First-principles data

Bi3Fe3S8 in R-3m; PBE; formation energy per atom: -0.19 eV/atom
SnPtS₂Se₂, two-dimensional crystal; PW91; directional harmonic mean hole mass ⟨1/mh*⟩⁻¹: 0.411 mₑ
rhombohedral Hf₆TiC₇ (hafnium titanium carbide) in R3̄m, no. 166; SevenNet-0 (machine-learned potential); arithmetic mean of the Voigt and Reuss shear moduli: 147.7 GPa; polycrystalline Young's modulus (Hill): 370.3 GPa; single-crystal elastic constant C11: 444.1 GPa; single-crystal elastic constant C12: 145.3 GPa; single-crystal elastic constant C13: 169.9 GPa; single-crystal elastic constant C33: 399.5 GPa
cubic Pb₂YNbO₆ (lead yttrium niobium oxide) in Fm3̄m, no. 225; SevenNet-l3i5 (machine-learned potential); mean atomic volume: 15.2 Å³/atom